## cubic BAs (F-43m), point defect Zr_B, charge +1, Zr relaxed off the site
HSE06 results
remark: from a small supercell, whose images affect the defect strongly
distance from Zr to As (the 3 nearest As among the neighbors of Zr and of its starting site): 2.42 Å
stretching force constant between Zr and As (the 3 nearest As among the neighbors of Zr and of its starting site): 16.4 eV/Å²
distance from Zr to B (the 3 nearest B among the neighbors of Zr and of its starting site): 2.65 Å
stretching force constant between Zr and B (the 3 nearest B among the neighbors of Zr and of its starting site): 2.0 eV/Å²
distance from Zr to As (the 4th nearest As among the neighbors of Zr and of its starting site): 2.89 Å
stretching force constant between Zr and As (the 4th nearest As among the neighbors of Zr and of its starting site): 2.9 eV/Å²

## zinc-blende GaAs (F-43m), Zr on Ga's site, charge +1
r²SCAN results
distance from Zr to As (the 4 nearest As): 2.59 Å
stretching force constant between Zr and As (the 4 nearest As): 8.3 eV/Å²